First-principles data

VNi2Ga on AlN(10-10)
functional: r²SCAN with HSE06 band edges
remark: this method failed its lab check
electron barrier: 3.00 eV
hole barrier: 2.61 eV

FeNi(101) [P4/mmm] on an Al5C3N(0001) [P63/mmc] substrate
functional: r²SCAN+rVV10 with HSE06 band edges
remark: this method failed a lab check: a barrier's change between two metals on one substrate
electron barrier: 0.71 eV
hole barrier: 1.59 eV

Ir3Ge7(110) [Im-3m] on an AlSb(110) [F-43m] substrate
functional: r²SCAN+rVV10 with HSE06 band edges
remark: this method failed a lab check: a barrier's change between two metals on one substrate
electron barrier: 1.15 eV
hole barrier: 0.40 eV

Cu3Au(111)/Zr-ended SrZrO3(101)
functional: r²SCAN+rVV10 with HSE06 band edges
electron barrier: 2.17 eV

MgLa/AlGaAs2(110)
functional: r²SCAN with HSE06 band edges
remark: this method failed its lab check
electron barrier: 0.73 eV
hole barrier: 1.01 eV

WB(001) [I41/amd] on a WS2(0001) [P63/mmc] substrate
functional: r²SCAN+rVV10 with HSE06 band edges
remark: this method failed a lab check: a barrier's change between two metals on one substrate
electron barrier: 0.38 eV
hole barrier: 1.12 eV

VH2(110) [Fm-3m] on a Gd2O3(110) [Ia-3] substrate
functional: r²SCAN+rVV10 with HSE06 band edges
remark: this method failed a lab check: a barrier's change between two metals on one substrate; 4f levels left out
electron barrier: 1.62 eV
hole barrier: 3.77 eV

P63/mmc AuSn(0001) on F-43m InAs(111)A
functional: r²SCAN+rVV10 with HSE06 band edges
remark: this method failed a lab check: a barrier's change between two metals on one substrate
electron barrier: 0.05 eV
hole barrier: 0.24 eV